Compound & System & Theory & Remark & Isotropic hyperfine coupling constant of ¹⁷⁷Hf [MHz] & ¹⁷⁷Hf dipolar HFC A_dip (A∥ = A_iso + 2A_dip) [MHz] \\
\hline
monoclinic HfO2 & Al at the Hf position paired with a F interstitial defect, charge -1, spin 1/2, about C1 symmetry, nucleus: Hf with 7 O at 2.08 to 2.28 Å and 1 F at 2.12 Å, 2.19 Å from the atom with the most spin & r2SCAN on HSE06 geometries & this charge is never the stable one; the isotropic part lacks core polarization & -20.5 & -0.89 \\